Compound  Symmetry  System  Method  Remark  m_e* [mₑ]
BaZrO₃ (barium zirconium oxide)  No. 148  -  TM  -  0.53
ScInS₃ (scandium indium sulfide)  No. 11  free-standing 2D crystal, 1-layer-thick film  r2SCAN+rVV10  -  0.69
BiSeBr  No. 156  -  rVV10  -  0.32
Al₂PN  No. 8  -  PBEsol+D3  doubtful  0.26
Ba4Pb2HfO8  I4/mmm  -  r2SCAN  -  1.00
In₃GaSe₄Te₄  No. 1  -  HSEsol  -  0.22
ScAsO₃  No. 160  -  LDA  -  0.96
GeC₇  No. 8  -  TPSS  doubtful  0.49
RbGeVCl6  P312  -  r2SCAN  doubtful  5.54
In₂Ga₂SSe₃  No. 6  free-standing 2D crystal, 2 ML  r2SCAN+D3(BJ)  -  0.20
TaO₂I  No. 63  free-standing 2D crystal, 2 ML  TASK  -  0.33
InS (indium sulfide)  No. 166  free-standing 2D crystal, 4 ML  r2SCAN+D3(BJ)-ATM+SOC  -  0.21
Ga₄AlP₃Sb₂  No. 8  -  r2SCAN+SOC  -  0.24
Sr4ZnCdO6  C2/m  -  mBEEF  -  0.42
InGa4P5  R3m  -  r2SCAN  -  0.21
CaMgSbI  No. 166  -  HSE06+D3  -  0.35